Computed values

rev-vdW-DF2 gives an ordered monolayer of the amine C6H7N (R-NH2 → RNH2*, R = phenyl) on bare Pd(111) substrate (2-molecule cell, 3.81 molecules/nm²) (remark: this kind of calculation missed its lab check; r2SCAN+rVV10's magnetism here may be an artefact; such changes were mostly too negative) a ΔΦ of -2.16 eV. HSE06 ΔSCF on r²SCAN geometries gives a Ga atom (neighbours O at 1.83, 1.86, 1.87 and 1.93 Å; nearest metal In at 2.90 Å) in a-InGaZnO (In:Ga:Zn = 2:3:1) (quenched sample no. 3, free of defects) (remark: not checked against measurements; a learned potential made the glass) a core-electron binding energy shift ΔCEBE of Ga 2p from the Ga mean in the defect-free film of -0.19 eV. rev-vdW-DF2//r²SCAN+rVV10 gives the reaction CCl4(g) → CCl3* + Cl* (dissociative adsorption; CCl3 goes to the As atom and Cl to the Ga atom) at two bonded surface atoms (bare Ga and bare As) on clean GaAs(111)A-2×2 (1.66 nm² cell) (remark: not checked against measurements) an E_ads of the unreacted molecule (negative = bound) of -0.35 eV and a reaction energy relative to the separated reactants of -0.65 eV. DFT (r2SCAN) predicts that dissolved Al in orthorhombic TiSi (titanium monosilicide) (Pnma) (element-rich limits at μ_i = μ_i(pure element) or where a vacancy formation energy reaches zero, other compounds neglected) (remark: this method missed its lab check) has an activation energy for Si-vacancy-mediated diffusion at equilibrium under Ti-rich conditions, referenced to the most stable site of 4.30 eV and a Q (V_Si mechanism, equilibrium, Si-rich, from the most stable site) of 5.91 eV. transition-state theory on HSE06-D3(BJ)//r²SCAN+rVV10 predicts that the reaction O-H* + O-AlMe(OiPr)* → (O)2Al(OiPr)* + CH4 (later ligand exchange; following O-H* + AlMe2(OiPr) → O-AlMe(OiPr)* + CH4; the grafted Al is bonded to one O and one OH of the surface) on α-cristobalite SiO2(101) slab with 4.9 single Si–OH groups per square nanometer of surface (in-plane supercell area of 1.63 nm²) (remark: r2SCAN+rVV10 missed its lab check on barriers) has a log₁₀(k/s⁻¹) for barrier crossing at 100 °C of 2.6, a log₁₀(k/s⁻¹) for barrier crossing at 200 °C of 4.7, a log₁₀(k/s⁻¹) for barrier crossing at 300 °C of 6.1 and a log₁₀(k/s⁻¹) for barrier crossing at 400 °C of 7.1. r²SCAN ΔSCF on r²SCAN+rVV10 geometries gives an F atom (bonded to 2 Al of the surface; one of 2 alike) of the adsorbed product of the step WF5* → WF4* + F* (earlier: WF6 dissociates at its bond to F) on adsorbate-free Al(111) (surface coverage 0.91 nm⁻²) (remark: its lab check passed, but had no case like this; not fully relaxed in its magnetic state; may be in another magnetic state; the product may have lower forms) a binding energy of the F 1s photoemission line (zero at the Fermi level, calibrated using one measured line) of 685.90 eV. r²SCAN+rVV10 predicts that a surface O atom (bonded to 2 Hf, and to Mo of the adsorbate; accepting an H bond from O; 0.3 Å below the adsorbate-free surface's top heavy atom) beside the adsorbed product of the step N-H* + MoO2Cl2 → N-MoO2Cl* + HCl on amine-functionalized monoclinic HfO2(001) bearing 3.8 bridging NH2 and 3.8 bridging OH groups per square nanometer (surface coverage 0.95 nm⁻²) (remark: the surface is metastable, as it has a lower form; the product may have lower forms) has a minimum O–Hf bond length of 2.06 Å, a longest O–Hf bond length of 2.09 Å, a length of the O-Mo bond to the adsorbed species of 2.12 Å and a d(H···A) of the H-bond accepted from O of 1.85 Å. r²SCAN+rVV10//rev-vdW-DF2 gives the reaction Hf(cyclo[CCHCHCHCH])Cp(NH)* → Hf(cyclo[CCHCHCHCH])(Cp)* + NH* on Hf/N-terminated HfN(100) (remark: this method puts whole depositions too far uphill) a reaction energy for separately adsorbed reactants and products of 1.81 eV. RPBE ΔSCF on r²SCAN+rVV10 geometries gives a P atom (bonded to N and 2 Ta of the surface) of reacted PCl3 (split into P (on N and Ta) and 3 × Cl (on Ta)) on clean, distorted cubic TaN(100) surface (surface coverage 0.65 nm⁻²) (remark: its lab check passed, but had no case like this; the thin slab distorts; the surface is metastable, as it has a lower form; the slab is probably too thin, so it may be 0.4 eV off; other products may be lower) a binding energy of the P 2p3/2 photoemission line (zero at the Fermi level, calibrated using one measured line) of 129.03 eV. PBE0-D3(BJ)/SMD//B3LYP-D4 gives the aqueous cleavage of the Si-O bond of Si(OH)2F-OSiH3 (a cluster model of SiO2) by OH⁻ (4 further explicit waters, etchant at 1 mol/L, associative path) (remark: this method missed its lab check; the change with temperature is unreliable) a log10(k_Eyring/s⁻¹) per bond at 80 °C with 1 mol/L etchant of 3.3. harmonic transition-state theory on r²SCAN+rVV10//rev-vdW-DF2 predicts that the reaction CHCNH2* → CHCNH* + H* on Co/Si-terminated CoSi2(110) (remark: the same calculation in rev-vdW-DF2 missed its lab check on barriers) has a log10(k_f/s⁻¹) at 200 °C of -1.9, a log10(k_f/s⁻¹) at 300 °C of 0.6, a log10(k_f/s⁻¹) at 400 °C of 2.4, a log10 k_b (s⁻¹ per site, unit coverages) at 300 °C of 3.0 and a log10 of the reaction probability per gas-surface collision at 300 °C of 0.0. PBEsol on HSE06 geometries predicts that the Mg_Si-Si_C complex in 4H-carborundum (P6_3mc) (4H polytype, charge +1, spin 1/2, on the hexagonal site of Si and the quasi-cubic site of C, about Cs symmetry, nucleus: Si with 3 C at 1.86 to 1.89 Å and 1 Si at 2.47 Å, 2.47 Å from the atom with the most spin, mean of 2 alike) (remark: this charge is never the stable one) has a net unpaired spin inside the atomic Voronoi polyhedron of 0.142 electrons.